unsaturated Si bond (backing atoms Ge, Ge, O) in the vicinity of the boundary between HfO2/SiO2 and Si0.75Ge0.25(001) constrained to the Si in-plane lattice parameter, lower Si0.75Ge0.25 (001) face against SiO2, interface 4, 0.4 Å into Si0.75Ge0.25 by HSE06 (remark: one site in one model; this method failed its lab check on Si and SiC) → transition level above valence band of Si0.75Ge0.25 (0/-1) 0.70 eV, transition level below conduction band of Si0.75Ge0.25 (0/-1) 0.22 eV, transition level above valence band of amorphous HfO2 (0/-1) 4.20 eV, transition level below conduction band of amorphous HfO2 (0/-1) 1.35 eV, transition level above valence band of amorphous SiO2 (0/-1) 4.77 eV, transition level below conduction band of amorphous SiO2 (0/-1) 2.70 eV
Ge vacancy near the interface of SiO2 on relaxed Si0.75Ge0.25(001), z = 7.9 Å into Si0.75Ge0.25, with z = 0 at interface 1, site surrounded by 1 Ge and 3 Si nearest neighbours by HISS (remark: one site in one model; the same calculation in HSE06 missed its lab check) → transition level above valence band of Si0.75Ge0.25 (+1/0) 0.36 eV, transition level above valence band of Si0.75Ge0.25 (0/-1) 0.53 eV
V_Si near the interface of Si0.75Ge0.25 grown pseudomorphically on Si(001), 2.1 Å deep in Si0.75Ge0.25, measured from interface 1, 4-fold coordinated by Si by r²SCAN (remark: one site in one model; a nearby site is lower; a lower state of another sort isn't counted; the same calculation in HSE06 missed its lab check) → transition level above valence band of Si0.75Ge0.25 (0/-1) 0.33 eV